Task: estimate the r2SCAN+rVV10 result for CoSi2Bi in P-1.
Answer: density 7.38 g/cm³, energy above competing phases 50 meV/atom, cohesive energy 4.56 eV/atom and states at Fermi level 0.30 per eV per atom